Computed values

Calculations on an N atom (in a molecule with no bond to the surface; bonded to 2 C and Si; accepting an H bond from O; one of 2 alike) of intact adsorbed SiH(NMe2)3 on amorphous SiO2 surface at a coverage of 4.1 OH per nm² (coverage 0.69 per nm²) with PBEsol ΔSCF on r2SCAN+rVV10 geometries (remark: not checked against measurements; one small patch, and a learned potential made the glass; the surface is metastable, as it has a lower form) yield a core-level N 1s binding-energy shift (relative to N bonded to 2 C and Si in gaseous SiH(NMe2)3) of 0.58 eV.